Q: What does DFT-PBEsol give for EuNb₂O₆ [P4/mmm] (uniaxially strained by -2% along [001])?
A: The largest spin moment on one atom is 6.411 μB, the energy relative to the unstrained cell is 6.705 meV/atom and the uniaxial stress, positive in tension is -7.983 GPa.